Calculated properties

With r2SCAN+U, we obtain for Ba4Fe4O11 (space group P1) a bulk modulus of 106 GPa.
With r2SCAN, we obtain for ZrSnO4 (space group P2/c, no. 13) a bulk modulus of 183 GPa.
Calculations on NaBr (space group P63/mmc) with r2SCAN yield a bulk modulus of 17 GPa. Experimentally, NaBr (cubic, Fm-3m) has a bulk modulus of 19 GPa (293 K, polycrystalline average calculated from single-crystal elastic data).
Calculations on Fe7Ti5O18 (space group P1, no. 1) with r2SCAN+U yield a bulk modulus of 188 GPa.
With r2SCAN, we obtain for SrBe3O4 (space group P-62c, no. 190) a bulk modulus of 148 GPa.
With r2SCAN, we obtain for ZrGe2O6 (space group P-31m, no. 162) a bulk modulus of 236 GPa.
Calculations on KLiTiF6 (space group Pnma, no. 62) with r2SCAN yield a bulk modulus of 39 GPa.
Calculations on Ti5Fe3 (space group P4/mmm, no. 123) with r2SCAN yield a bulk modulus of 161 GPa.
With r2SCAN, we obtain for CaAl2Sb2O7 (space group R32, no. 155) a bulk modulus of 68 GPa.
Calculations on Dy3Co6Sn5 (space group Immm, no. 71) with r2SCAN yield a bulk modulus of 102 GPa.
With r2SCAN, we obtain for Sr6P3N (space group Ia-3) a bulk modulus of 37 GPa.
With r2SCAN, we obtain for Mn5Ga2Al (space group I4/mmm, no. 139) a bulk modulus of 72 GPa.
Calculations on IrVO5 (space group Pnma, no. 62) with r2SCAN+U yield a bulk modulus of 101 GPa.
Calculations on Ti2Zn2In (space group Cmmm) with r2SCAN yield a bulk modulus of 99 GPa.
With r2SCAN, we obtain for hexagonal barium aluminum oxide (space group P6_3, no. 173) a bulk modulus of 92 GPa.
Calculations on CuHg2GaS4 (space group I-42m, no. 121) with r2SCAN yield a bulk modulus of 69 GPa.